r²SCAN run on monoclinic Ag3Zn2 (C2/c) finished: formation energy = -0.03 eV/atom
r²SCAN+U+rVV10 run on monoclinic TlCuSbBr6 (C2) finished: formation energy = -0.61 eV/atom
r²SCAN+rVV10 run on cubic AgSnSb (F-43m) finished: formation energy = 0.12 eV/atom
r²SCAN run on ZrTi3Mo2 (P4/mmm) finished: formation energy = -0.01 eV/atom
r²SCAN+rVV10 run on triclinic C16H12BrNO2 (P-1) finished: formation energy = -0.10 eV/atom
r²SCAN run on tetragonal TlBa2CuO5 (P4/mmm) finished: formation energy = -1.70 eV/atom
r²SCAN run on trigonal Ti3NbZn8 (P3m1) finished: formation energy = -0.25 eV/atom
r²SCAN run on NiRh2Sn6 (P21/c) finished: formation energy = -0.21 eV/atom
r²SCAN run on hexagonal YMg15 (P-6m2) finished: formation energy = 0.00 eV/atom
r²SCAN+rVV10 run on orthorhombic Rb4Cl3F (Cmmm) finished: formation energy = -2.39 eV/atom
r²SCAN run on Y2Zn2Sn (Cmmm) finished: formation energy = -0.57 eV/atom
r²SCAN run on cubic CaHg3F8 (Pm-3m) finished: formation energy = -2.27 eV/atom
r²SCAN run on orthorhombic Y5Al2Se2 (Cmce) finished: formation energy = -1.08 eV/atom
r²SCAN run on tetragonal Sc4MgRu (P4/mmm) finished: formation energy = -0.24 eV/atom
r²SCAN run on CaSc2Au3 (P4/mmm) finished: formation energy = -0.85 eV/atom
r²SCAN+U run on rhombohedral CsIn2NpBr6 (R3) finished: formation energy = -1.48 eV/atom